| compound | space group | system | method | result |
|---|---|---|---|---|
| Sr2CP2BrI | No. 8 | - | r2SCAN | direction-averaged hole mass mh (harmonic mean) 0.677 m0 |
| full-Heusler NbFe2Al | - | -2% biaxial strain in the (110) plane | PBEsol | E(ε) − E(0) 15.74 meV/atom; mean in-plane stress (negative in compression) -10.07 GPa |
| InAl2NP2 | No. 44 | - | PET-OMat-S (machine-learned potential) | GH 49.28 GPa; isotropic Young's modulus in the Voigt–Reuss–Hill (VRH) scheme 125.3 GPa; VRH Poisson's ratio 0.271; Vickers hardness HV from an empirical formula 7.441 GPa; isotropic aggregate VP 6.576 km/s; aggregate shear-wave velocity VS 3.686 km/s |
| Y-Ru-Au compound Y3Ru2Au | No. 123 | - | r²SCAN+rVV10 | formation energy -0.56 eV atom⁻¹ |